Simulation summary

According to GGA-PBEsol, AuSi<sub>4</sub> (space group Ccce, orthorhombic) has a density of states within about 0.4 eV of the Fermi energy of 0.368 states/eV per atom.